We ran TM on neutral Nb on the Pd site (site 2 of 4) in tetragonal Hf2NbPd9 (No. 123) (24-atom cell, chemical potentials of the pure elements) (remark: doubtful: it includes the strain energy of another functional's geometry) and found that its defect formation enthalpy ΔHf is 1.91 eV.
We ran r2SCAN+SOC on a neutral vacancy on the Sn sublattice in hexagonal Sc10Sn3Sb3 (No. 189) (32-atom cell, chemical potentials of the pure elements) (remark: doubtful: it includes the strain energy of another functional's geometry) and found that its defect formation enthalpy ΔHf is 3.60 eV.
When neutral Ni on the Ge site (9-fold site) in orthorhombic Sc3Ni4Ge4 (No. 71) (33-atom cell, chemical potentials of the pure elements) is calculated with PET-OMat-S (machine-learned potential), the defect formation enthalpy ΔHf is 1.46 eV.
We ran HSE06 on a neutral vacancy on the Sn sublattice in orthorhombic SnSi5C6 (No. 25) (48-atom cell, chemical potentials of the pure elements) and found that its defect formation enthalpy ΔHf is 4.77 eV.